Calculated properties

r²SCAN run on TaMoSe2S2, 2D slab (remark: doubtful) finished: E_vac − EF = 5.75 eV
PBE+D3 run on Ca2Au2Pb (space group P4/mbm), (100) surface, 3.9 Å film finished: E_vac − EF = 3.34 eV
GGA-PBE run on (110)-oriented tetragonal MoB surface, 4.4 Å film finished: E_vac − EF = 4.72 eV
PBE+D3(BJ) run on (001)-oriented B1 LaAs surface, 9.3 Å film finished: E_vac − EF = 3.51 eV
GGA-PBE run on (0001)-oriented t-Te surface, 8.0 Å film finished: E_vac − EF = 4.64 eV [experiment: Te (A8, P3121): work function = 4.73 eV (thermionic)]
GGA-PBEsol run on FePtPd2Ni2 intermetallic (space group C2, No. 5), (100) facet, 8.7 Å film finished: E_vac − EF = 5.23 eV
LDA run on TiCo3 intermetallic, film, in (111) orientation,, about 8 Å thick finished: E_vac − EF = 5.09 eV
LDA run on ordered W0.5Mo0.5Te2 (space group Pmn2_1, No. 31), 2D slab, 2 layers finished: E_vac − EF = 3.99 eV
WC run on GeAs (space group I4mm), (100) surface, 9.3 Å film finished: E_vac − EF = 4.86 eV
GGA-PBEsol run on Hf2Zr2CN3 (space group R3m), (11-20) surface, 4.8 Å film finished: E_vac − EF = 3.40 eV
GGA-PBEsol run on Ta2NbN3, (10-10) film, about 14 Å thick (on the ordered crystal's own axes), with C for the outermost N finished: E_vac − EF = 4.66 eV
r²SCAN run on TiMoN2 (titanium molybdenum nitride) (space group P-3m1, No. 164), (10-10) facet, 9.8 Å film finished: E_vac − EF = 4.17 eV
rev-vdW-DF2 run on CuSnO2 (copper tin oxide) (space group P4mm, No. 99), 2D slab, 2 layers (remark: doubtful) finished: E_vac − EF = 5.08 eV
r2SCAN+SOC run on ZrWC2 (zirconium tungsten carbide) (space group P-6m2, No. 187), (11-20) facet, 6.2 Å film finished: E_vac − EF = 3.79 eV
GGA-PBE run on ordered Ba0.5Sr0.5Mg, film, in (010) orientation,, about 8 Å thick (on the ordered crystal's own axes) finished: E_vac − EF = 2.69 eV
GGA-PBE run on (100)-oriented Pt3Se4Te2 surface (space group C2/m, No. 12), 6.7 Å film finished: E_vac − EF = 5.33 eV
GGA-PBEsol run on PdNiSi2 (space group Pmn21), (010) surface, 5.4 Å film finished: E_vac − EF = 4.96 eV
GGA-PBE run on (010)-oriented Hf2TiCN2 surface (space group Imm2, No. 44), 6.8 Å film finished: E_vac − EF = 2.76 eV
r²SCAN run on VWSi4 (vanadium tungsten silicide) (space group Cmmm, No. 65), (010) facet, 11.7 Å film finished: E_vac − EF = 4.44 eV
PBE+D3(BJ) run on 2H-WSSe, 2D slab, 4 layers (remark: doubtful) finished: E_vac − EF = 5.63 eV
GGA-PBEsol run on AgCoO2 (space group R-3m), (11-20) surface, 7.1 Å film finished: E_vac − EF = 4.58 eV
GGA-PBEsol run on lautite (CuAsS), (010) facet, 7.5 Å film finished: E_vac − EF = 5.07 eV
r²SCAN run on Mn3Ir intermetallic, film, in (0001) orientation,, about 8 Å thick finished: E_vac − EF = 5.07 eV
GGA-PBEsol run on Mo3TlTe3 (space group P63/m), (0001) surface, 6.8 Å film finished: E_vac − EF = 4.32 eV